monoclinic hafnium oxide (P2_1/c), Nb replacing Hf adjacent to Ca replacing Hf, charge -2, spin 1/2, about C1 symmetry, nucleus: O with 3 Hf at 2.08 to 2.28 Å and 1 Nb at 2.27 Å, 2.27 Å from the atom with the most spin by r2SCAN on HSE06 geometries (remark: in a test radical the isotropic part was over 25% off the all-electron value) => isotropic hyperfine interaction with the oxygen-17 nucleus -3.23 MHz, anisotropic part b of the ¹⁷O hyperfine interaction (A∥ = a_iso + 2b) -3.15 MHz
monoclinic zirconia (P2_1/c), Os replacing Zr, charge +2, spin 1, about C1 symmetry, nucleus: O with 1 Os at 2.09 Å, 3 Zr at 2.23 to 2.34 Å and 2 O at 2.38 to 2.39 Å, 2.09 Å from the atom with the most spin by r2SCAN on HSE06 geometries (remark: in a test radical the isotropic part was over 25% off the all-electron value) => isotropic hyperfine interaction with the oxygen-17 nucleus -0.67 MHz, anisotropic part b of the ¹⁷O hyperfine interaction (A∥ = a_iso + 2b) 2.61 MHz
corundum (alumina), Cl replacing O adjacent to Cl replacing O, charge +1, spin 1/2, about C1 symmetry, nucleus: O with 4 Al at 1.84 to 1.97 Å, 2.63 Å from the atom with the most spin by r2SCAN on HSE06 geometries (remark: this charge is never the stable one; in a test radical the isotropic part was over 25% off the all-electron value) => isotropic hyperfine interaction with the oxygen-17 nucleus -126 MHz, anisotropic part b of the ¹⁷O hyperfine interaction (A∥ = a_iso + 2b) -11.6 MHz
zircon-type hafnium silicate, Ti replacing Hf adjacent to N replacing O, charge 0, spin 1/2, about Cs symmetry, nucleus: O with 1 Si at 1.64 Å, 1 Ti at 2.02 Å and 1 Hf at 2.30 Å, 2.91 Å from the atom with the most spin, mean of 2 alike by PBEsol on HSE06 geometries => isotropic hyperfine interaction with the oxygen-17 nucleus -2.69 MHz, anisotropic part b of the ¹⁷O hyperfine interaction (A∥ = a_iso + 2b) -3.38 MHz, nuclear quadrupole coupling constant of ¹⁷O -2.98 MHz, Voronoi spin population of the atom 0.021 electrons